Computed values

ωB97X-D3(BJ) predicts that the gas-phase ligand exchange Zr(N(CH3)2)4 + AlH3 → ZrH(N(CH3)2)3 + AlH2(N(CH3)2) has a Zr-H distance (new bond in the first product) of 1.90 Å, a Zr-H Mayer bond order (new bond in the first product) of 0.96, a Hirshfeld charge on the Zr in the first product of 0.57 e, a Al-N distance (new bond in the second product) of 1.77 Å, a Al-N Mayer bond order (new bond in the second product) of 1.20 and a Hirshfeld charge on the Al in the second product of 0.49 e.